monoclinic Cu4Y3Si2Ge2 [Cm] / PBEsol / density of states within about 0.4 eV of the Fermi level 0.244 states/eV per atom / energy of mixing from Y3Cu4Si4 and Y3Cu4Ge4 in the Immm structure 0.818 meV/atom
monoclinic InBa2Te4 [P21/m] / PBEsol / density of states within about 0.4 eV of the Fermi level 0.083 states/eV per atom